Calculated properties

N on O's site in amorphous In-Ga-Zn oxide (In:Ga:Zn = 1:3:2), charge -1, as a nitride ion, with N bonded to Ga at 1.88 Å, Zn at 1.94 Å, Zn at 1.99 Å, Ga at 2.00 Å; r2SCAN meta-GGA (remark: a learned potential made the glass); wavenumber of the highest harmonic normal mode of the defect in a frozen host: 684 1/cm; AIM charge q(N) of that atom: -1.58 e